Simulation summary

| Crystal | Method | Remark | Result |
|---|---|---|---|
| Pm-3m SrTiO3(110) on Pnma SrY2O4(001) | r²SCAN+rVV10 with HSE06 band edges | - | VBO (film relative to the substrate) 0.160 eV; CBO (film relative to the substrate) -1.81 eV |
| SiC(110) [F-43m] covered by monoclinic Ga2Se3(010) | r²SCAN+rVV10 | - | work of separation 1.33 J/m²; shortest nearest-neighbour distance across the interface 1.98 Å; interface dipole -0.844 eV |
| tetragonal Cu2ZnGeSe4(001) covered by tetragonal BaSrTi2O6(110) [perovskite (100)] | r²SCAN+rVV10 | - | work of separation 0.923 J/m²; shortest nearest-neighbour distance across the interface 1.91 Å; interface dipole 0.202 eV |
| monolayer PbO stacked on monolayer Cu2WS4 | r²SCAN+rVV10 with HSE06 band edges | - | CBO (top layer relative to the bottom layer) 1.82 eV |
| interface of K0.5Ag0.5NbO3 with Ba0.5Pb0.5HfO3, (001) orientation, at the in-plane lattice constant of PrScO3 | a dielectric-dependent hybrid+SOC | this method failed a lab check: barrier for electrons | CBO (second layer relative to the first layer) 1.48 eV |
| Re(0001) on Sc2O3(110) (bixbyite structure) | r²SCAN+rVV10 | - | equilibrium interfacial distance d0 1.89 Å |
| tetragonal WB(001) covered by cubic ScS(100) | r²SCAN+rVV10 | - | work of separation 1.93 J/m²; shortest nearest-neighbour distance across the interface 2.31 Å; work function difference (film minus the substrate) -1.90 eV |
| cubic SrZrO3(110)/orthorhombic MgTe2O5(110) interface, coincidence cell 2 | r²SCAN+rVV10 with HSE06 band edges | - | VBO (film relative to the substrate) -1.14 eV; CBO (film relative to the substrate) 0.441 eV |
| NiSi2(111) contact to ML WSe2 | r²SCAN+rVV10 with HSE06 band edges | this method failed a lab check: a barrier's change between two contacts, against spectra | barrier height ΦBn 0.938 eV; barrier height ΦBp 0.811 eV |
| BaMo on amorphous ZrO2 | r²SCAN with HSE06 band edges | a learned potential made the glass; doubtful | barrier height ΦBp 4.35 eV |
| interface of Ge with SiGe (59.375% Ge), (001) orientation, at the in-plane lattice constant of Ge | HSE06+SOC | - | CBO (second layer relative to the first layer) -0.243 eV; VBO (first layer relative to the second layer) 0.238 eV; calculated band gap Eg of the first layer 0.716 eV; calculated band gap Eg of the second layer 0.710 eV |
| P-4m2 AlInAs2(100) [zincblende (110)] on F-43m GaAs(110) | r²SCAN+rVV10 with HSE06 band edges | - | VBO (film relative to the substrate) -0.138 eV; CBO (film relative to the substrate) -0.0457 eV |